Calculated properties

CF4 (C2/c, No. 15) | r2SCAN+rVV10 | lattice energy: 27.9 kJ mol⁻¹